Calculations on the (20-1) face of monoclinic Pb2WO5 (space group C2/m) (against: InP) with band alignment (HSE06, as a correction to r²SCAN+U) yield a barrier for electrons from InP by HSE06 of 1.31 eV, a barrier for holes from InP by HSE06 of 1.33 eV and a limiting barrier from InP by HSE06 of 1.31 eV.

Calculations on the (010) surface of Li2NbOF5 (space group Cm) (atoms: as cut, against: InP) with band alignment (HSE06, as a correction to r²SCAN+rVV10) yield a barrier for electrons from InP by HSE06 of 1.72 eV, a barrier for holes from InP by HSE06 of 2.95 eV and a limiting barrier from InP by HSE06 of 1.72 eV.

Calculations on the (101) face of tetragonal Ca2ZnSi2O7 (space group P-42_1m) with band alignment (HSE06, as a correction to r²SCAN) yield a barrier for electrons from InP by HSE06 of 2.69 eV, a barrier for holes from InP by HSE06 of 1.87 eV and a limiting barrier from InP by HSE06 at the most stable face of 1.87 eV.

Calculations on the (201) face of tetragonal Gd2Mo3O12 with band alignment (HSE06, as a correction to r²SCAN) yield a barrier for electrons from InP by HSE06 of 0.50 eV, a barrier for holes from InP by HSE06 of 3.24 eV and a limiting barrier from InP by HSE06 at the most stable face of 0.50 eV.

Calculations on the (21-34) face of rhombohedral La3YO6 (space group R-3) with band alignment (HSE06, as a correction to r²SCAN) yield a barrier for electrons from InP by HSE06 of 4.22 eV, a barrier for holes from InP by HSE06 of -0.19 eV and a limiting barrier from InP by HSE06 at the most stable face of -0.19 eV.

Calculations on the (001) face of tetragonal Ba2SbH (space group P4/nmm) (against: InP) with band alignment (HSE06, as a correction to r²SCAN+rVV10) yield a barrier for electrons from InP by HSE06 of 2.65 eV, a barrier for holes from InP by HSE06 of -2.88 eV and a limiting barrier from InP by HSE06 of -2.88 eV.

Calculations on the (100) face of orthorhombic CsGdHgTe3 (space group Cmcm) (atoms: as cut, against: InP) with band alignment (HSE06, as a correction to r²SCAN+rVV10) (remark: a learned potential puts a cut that couldn't be used 0.06 J/m² lower) yield a barrier for electrons from InP by HSE06 of 1.31 eV, a barrier for holes from InP by HSE06 of -1.00 eV and a limiting barrier from InP by HSE06 of -1.00 eV.

Calculations on the (310) surface of Bi2SiO5 (space group Cmc21) with band alignment (HSE06, as a correction to r²SCAN) (remark: about 1.4 eV more on a face of like energy) yield a barrier for electrons from InP by HSE06 of 0.95 eV.

With band alignment (HSE06, as a correction to r²SCAN+rVV10), we obtain for the (110) surface of Sr2CuTeO6 (space group I4/m) (against: InP) (remark: about 1.0 eV less on a face of like energy) a barrier for electrons from InP by HSE06 of 2.07 eV.

With band alignment (HSE06, as a correction to r²SCAN+rVV10), we obtain for the (10-11) surface of SrZn2As2 (space group P-3m1) (against: InP) a barrier for electrons from InP by HSE06 of 1.47 eV, a barrier for holes from InP by HSE06 of -1.70 eV and a limiting barrier from InP by HSE06 of -1.70 eV.

Calculations on the (0001) face of rhombohedral Sc6WO12 (space group R-3) with band alignment (HSE06, as a correction to r²SCAN) yield a barrier for electrons from InP by HSE06 of 1.24 eV, a barrier for holes from InP by HSE06 of 2.20 eV and a limiting barrier from InP by HSE06 at the most stable face of 1.24 eV.

With band alignment (HSE06, as a correction to r²SCAN), we obtain for the (0001) face of rhombohedral Nd6OsO12 (space group R-3) (remark: 4f levels left out) a barrier for electrons from InP by HSE06 of 0.18 eV, a barrier for holes from InP by HSE06 of -0.10 eV and a limiting barrier from InP by HSE06 at the most stable face of -0.10 eV.